Simulation summary

When the band of the antisymmetric Mo-N stretch of N bonded to two C and Mo (mixed with the symmetric N-C stretch of CH3 bonded to N; rock of CH3 bonded to N; one mode per cell) at the reacting site after the step O-Mo(NMe2)3* → O-MoH(NMe2)2* + MeN=CH2 (earlier: Mo(NMe2)4 binds at O-H and loses NMe2 as HNMe2) on hydroxylated (101) face of α-cristobalite SiO2 with 4.9 OH nm⁻² present as single silanols (1.6 nm² cell) is calculated with DFT-PBEsol (remark: not checked against measurements; the product may have lower forms), the surface-normal component of the infrared intensity per cell is 1.3 km/mol. We ran rev-vdW-DF2 on the band of the C-H stretch of CH bonded to two C (2 modes per cell) at the reacting site after the step Si-H* + Ir(acac)3 → Si-Ir(acac)2* + Hacac on Si(100)-(2×1):H with one H bonded to each Si of every dimer (1.2 nm² cell) (remark: not checked against measurements; the product may have lower forms) and found that its surface-normal component of the infrared intensity per cell is 2.7 km/mol.